Simulation summary

1. carbon (C) in Fd-3m, substitutional lithium dopant, charge -1, spin 1, about Cs symmetry, nucleus: C with 3 C at 1.49 Å and 1 Li at 1.81 Å, with the most spin, mean of 2 alike: PBEsol on HSE06 geometries isotropic ¹³C hyperfine coupling constant 45.7 MHz, dipolar ¹³C hyperfine coupling constant T (A∥ = a_iso + 2T) 23.4 MHz, spin density integrated over the atom's Voronoi cell 0.389 electrons
2. 4H-carborundum, rhodium in an interstitial position, 4H polytype, charge +2, spin 1/2, about Cs symmetry, nucleus: C with 4 Si at 1.88 to 1.99 Å and 1 Rh at 2.32 Å, 2.32 Å from the atom with the most spin: PBEsol on HSE06 geometries isotropic ¹³C hyperfine coupling constant 46.4 MHz, dipolar ¹³C hyperfine coupling constant T (A∥ = a_iso + 2T) 10.3 MHz, spin density integrated over the atom's Voronoi cell 0.110 electrons